formula	system	theory	remark	transition level above valence band of monolayer WSe2 (+2/+1) [eV]	transition level below conduction band of monolayer WSe2 (+2/+1) [eV]	transition level above valence band of amorphous Al2O3 (+2/+1) [eV]	transition level below conduction band of amorphous Al2O3 (+2/+1) [eV]
O vacancy near the interface of amorphous Al2O3 on single-layer WSe2	d = 4.8 Å from interface 1 into a-Al2O3, local coordination 3 × Al	HSE06+D3(BJ)	one site in one model; one charge is only metastable; includes a wider rearrangement of the stack; a lower structure may be missing; this method missed its lab check	1.82	-0.07	4.15	1.29